First-principles data

1. C4H4N6O5 (space group P2_1/c): r²SCAN+rVV10 electrons per atom (filled shells, N 2p) 2.9, band centre from the valence band top (filled shells, N 2p) -6.62 eV